DFT results

r2SCAN meta-GGA predicts that Ce3ZnS6 (Cmc21) has a Zn–S nearest-neighbor distance of 2.32 Å and a Ce–S nearest-neighbor distance of 2.78 Å.